Task: estimate the HSE06 result for Cu2HgGeTe2SSe [Cm] (+2.4% axial strain in the [001] direction) (remark: doubtful).
Answer: theoretical direct gap Eg,dir 0.501 eV

Task: estimate the r2SCAN+SOC result for In5N2P2As [R3m].
Answer: heat of formation -0.06 eV/atom

Task: estimate the PBEsol result for BaEu4Y [P4/mmm].
Answer: N(E) within ~0.2 eV of EF 1.706 states/eV per atom, spin polarisation near the Fermi level 26.55 %, arithmetic mean of the Voigt and Reuss shear moduli 9.14 GPa, polycrystalline Young's modulus (Hill) 23.20 GPa, C11 32.72 GPa and C12 0.34 GPa

Task: estimate the r2SCAN result for AgHg2InSe3S [Cm].
Answer: average distance d_avg from S to the 4 nearest atoms 2.642 Å and average distance d_avg from Se to the 4 nearest atoms 2.634 Å